| formula | symmetry | case | theory | volume per atom [Å³ per atom] |
|---|---|---|---|---|
| CSi3 | R3m | +2.4% biaxial strain in the (0001) plane | MACE-MPA-0 (machine-learned potential) | 15 |